DFT results

Calculations on KHCl2 (P21/m) with BEEF-vdW yield a volume of 29 Å³ per atom.
With DFT-PBEsol, we obtain for Al$_4$Fe$_3$Mn$_2$ (P-3m1) (external pressure of 12 GPa) a net moment of 0.6 μB per atom.
With DFT-r2SCAN, we obtain for Mg2Hg3Se4Te (Imm2) (remark: doubtful: the gap is so narrow that the bands may be inverted) a mean electron mass of 0.06 electron masses.
Calculations on VZr$_2$Sb (P4/mmm) with PET-OMat-S (machine-learned potential) yield a shear modulus (Hill average) of 38.53 GPa, a Young's modulus (Hill average) of 103.5 GPa, an elastic constant C11 of 165.1 GPa, an elastic constant C12 of 93.07 GPa, an elastic constant C13 of 68.49 GPa and an elastic constant C33 of 198.1 GPa.